Simulation summary

crystal; theory; remark; ΔE_rxn (species adsorbed separately) [eV]
NH* → H* + N* on Ru/Si-terminated CsCl-type RuSi(110); rev-vdW-DF2; not checked against measurements; 0.61